Computed values

Compound & Symmetry & System & Functional & Remark & Density of states within about 0.4 eV of the Fermi level [states/eV per atom] \\
\hline
Ca$_{5}$Ga$_{3}$ & Fmmm, No. 69 & neutral Ca on the Ga site (site 2 of 3), 32-atom cell & hybrid DFT (HSE06) & doubtful: the average over energy may be far from the value at the Fermi level itself, and can even change the other way & 0.569 \\
NiPd$_{3}$Sn$_{6}$ & P2$_{1}$/c, No. 14 & neutral vacancy on the Sn sublattice (next to 1 Ni, 4 Pd and 4 Sn), 40-atom cell & hybrid DFT (HSE06) & - & 0.352 \\